{"formula": "amorphous indium gallium zinc oxide with an atomic ratio of In:Ga:Zn = 4:1:1", "case": "O atom (neighbours In at 2.09 Å (which has 6 O), In at 2.13 Å (6 O), In at 2.13 Å (6 O); 2.45 Å from the defect) at an O vacancy holding one H (charge -1; as H on metal; the missing O was bonded to 4 In; nearest metals In at 1.6 Å, In at 2.0 Å, In at 2.3 Å, In at 2.7 Å and In at 3.8 Å)", "xc": "r2SCAN meta-GGA", "remark": "such values missed their lab check; a learned potential made the glass; it may ionize in a larger cell; metals trap two of the electrons, and in HSE06 such forms are almost never as stable as charge +1", "quadrupole coupling C_Q of ¹⁷O [MHz]": 5.19, "field-gradient asymmetry η": 0.31}
{"formula": "amorphous indium gallium zinc oxide with an atomic ratio of In:Ga:Zn = 5:1:6", "case": "O atom (bonded to 1 In and 3 Zn; 2.97 Å from the defect) at interstitial H (charge -1; as H on metal; nearest metals Zn at 1.7 Å, Zn at 1.8 Å, Zn at 2.9 Å, Zn at 2.9 Å and In at 3.1 Å)", "xc": "HSE06 on r2SCAN geometries", "remark": "such values missed their lab check; a learned potential made the glass; usually not the lowest form at this charge", "quadrupole coupling C_Q of ¹⁷O [MHz]": 2.84}